## LiMg<sub>2</sub>Al<sub>2</sub>PTe<sub>4</sub> in C2
r2SCAN meta-GGA results
calculated density: 3.73 g/cm³
E<sub>compound</sub> − E<sub>competing</sub> phases: 54 meV/atom
cohesive energy: 3.33 eV/atom

## Gd6Al9SiO23N in C2
r2SCAN meta-GGA results
calculated density: 5.99 g/cm³
E<sub>compound</sub> − E<sub>competing</sub> phases: 16 meV/atom
cohesive energy: 6.69 eV/atom

## calcium thorium telluride (CaThTe<sub>2</sub>) in P4/mmm
r2SCAN+rVV10 results
calculated density: 6.99 g/cm³
E<sub>compound</sub> − E<sub>competing</sub> phases: 128 meV/atom
cohesive energy: 4.87 eV/atom
DOS at E<sub>F</sub>: 0.61 per eV per atom

## NaSr<sub>7</sub>Cu<sub>4</sub>(AsO<sub>4</sub>)<sub>7</sub>(SO<sub>4</sub>) in Pm
r2SCAN+U results
calculated density: 4.13 g/cm³

## 2H-stannic sulfide in P-3m1
r2SCAN+rVV10 results
calculated density: 4.38 g/cm³
cohesive energy: 3.73 eV/atom
expt.: density = 4.5 g/cm³ (hexagonal), cohesive energy = 3.49 eV per atom (heats of formation)

## trigonal trimagnesium diantimonide
r2SCAN meta-GGA results
calculated density: 4.02 g/cm³
E<sub>compound</sub> − E<sub>competing</sub> phases: 21 meV/atom
cohesive energy: 2.54 eV/atom
expt.: density = 4.088 g/cm³ (298 K)

## sodium tantalum tungsten nitride (Na<sub>2</sub>TaW<sub>5</sub>N<sub>8</sub>) in P3m1
r2SCAN meta-GGA results
calculated density: 12.40 g/cm³
E<sub>compound</sub> − E<sub>competing</sub> phases: 19 meV/atom
cohesive energy: 6.20 eV/atom
DOS at E<sub>F</sub>: 0.17 per eV per atom

## copper tin sulfide (Cu<sub>8</sub>SnS<sub>6</sub>) in Pmn2<sub>1</sub>
r2SCAN meta-GGA results
calculated density: 4.92 g/cm³
E<sub>compound</sub> − E<sub>competing</sub> phases: 122 meV/atom
cohesive energy: 3.67 eV/atom

## LiNi<sub>16</sub>Si<sub>24</sub>Te<sub>8</sub> in P3m1
r2SCAN meta-GGA results
calculated density: 5.65 g/cm³
E<sub>compound</sub> − E<sub>competing</sub> phases: 96 meV/atom
cohesive energy: 4.50 eV/atom
DOS at E<sub>F</sub>: 0.46 per eV per atom

## strontium hafnium tantalum nitride (SrHf<sub>2</sub>Ta<sub>2</sub>N<sub>5</sub>) in R-3m
r2SCAN meta-GGA results
calculated density: 12.00 g/cm³
E<sub>compound</sub> − E<sub>competing</sub> phases: 169 meV/atom
cohesive energy: 6.85 eV/atom
DOS at E<sub>F</sub>: 0.32 per eV per atom

## h-boron nitride
r2SCAN+D4 results
calculated density: 2.31 g/cm³
E<sub>compound</sub> − E<sub>competing</sub> phases: -1227 meV/atom
expt.: density = 2.29 g/cm³ (hexagonal, specific gravity, displacement)

## beryllium nickel aluminum oxide (BeNiAl<sub>4</sub>O<sub>8</sub>) in R-3m
r2SCAN+U results
calculated density: 4.05 g/cm³
E<sub>compound</sub> − E<sub>competing</sub> phases: 30 meV/atom